{"formula": "wurtzite ZnO", "sg": "P63mc", "case": "complex formed by a missing Zn atom and the H interstitial, charge +1, spin 1, about Cs symmetry, nucleus: Zn with 4 O at 1.94 to 2.01 Å, 2.01 Å from the atom with the most spin, mean of 2 alike, the lower in isotropic coupling's size of 2 such", "xc": "r²SCAN on HSE06 geometries", "remark": "the isotropic part lacks core polarization", "isotropic part of the zinc-67 hyperfine coupling [MHz]": -9.97, "⁶⁷Zn dipolar hyperfine coupling T (A∥ = a_iso + 2T) [MHz]": -1.06}
{"formula": "InGaZnO4", "sg": "P2/m", "case": "complex formed by N at the O position and a missing O atom, Ga and Zn ordered in rows, charge 0, spin 1/2, on the O site with 2 Ga and 2 Zn at a mean 1.99 Å and the O site with 2 Ga and 2 Zn at a mean 2.03 Å, about C1 symmetry, nucleus: Zn with 4 O at 1.96 to 2.17 Å, 3.32 Å from the atom with the most spin", "xc": "HSE", "remark": "this charge is never the stable one; the isotropic part lacks core polarization", "isotropic part of the zinc-67 hyperfine coupling [MHz]": 87.6, "⁶⁷Zn dipolar hyperfine coupling T (A∥ = a_iso + 2T) [MHz]": 4.45}